DFT results

1. rutile (TiO2), H interstitial paired with a H interstitial, defect charge +2, C1 point symmetry: DFT-r2SCAN (remark: the perfect host has unstable modes in r2SCAN) minimum H-O bond distance at the defect site 0.978 Å, H···O distance from the other of the defect's two H atoms to the nearest acceptor it faces 2.067 Å, defect bond length d_H-O (2nd shortest) 0.979 Å, d(H···O) to the closest acceptor faced by one of the two H atoms in the defect 2.022 Å, total spin magnetic moment 0 μ_B